First-principles data

DFT-r2SCAN gives tetragonal TaCo$_{4}$Ga$_{3}$ (P4/mmm) a D$_{calc}$ of 10.46 g/cm3, an energy relative to competing phases of 19 meV atom⁻¹, a cohesive energy (E$_{coh}$) of 4.68 eV atom⁻¹ and an electronic DOS g(E$_{F}$) of 0.38 per eV per atom.

r2SCAN+U predicts that VO(SO4) (C2) has a B$_{0}$ of 52 GPa.